CCSD(T)//ωB97X-D3(BJ) gives the gas-phase ion-pair formation e⁻ + GaEt2Cl → GaEt2⁺ + Cl⁻ + e⁻ (remark: not checked against measurements) a 0 K thermochemical limit for the reaction of 7.03 eV. PBEsol predicts that the polar Pca2₁ phase of ZrO₂ with 18.8 cat.% Fe and compensating vacancies on 4.69% of O sites (at zero stress, single quasirandom Zr₂₆Fe₆O₆₁ supercell without domain walls, tensor axes: 1 long axis, 3 along P (P = 0 in fluorite)) (remark: not checked against measurements; the gap is narrow, which makes responses unsure) has an elastic stiffness constant C44 of 59 GPa, an elastic stiffness constant C55 of 43 GPa and an elastic stiffness constant C66 of 75 GPa.